| formula | space group | theory | density of states within about 0.2 eV of the Fermi level [states/eV per atom] | spin polarisation near the Fermi level [%] | largest spin moment on one atom [μB] |
|---|---|---|---|---|---|
| FeLaS<sub>3</sub> | Pm-3m | DFT (PBEsol) | 0.788 | -70.66 | 2.215 |